BN (F-43m), interstitial Pt / r²SCAN (remark: this charge state isn't settled) / platinum Bader net charge at a total defect charge of +3 -0.17 e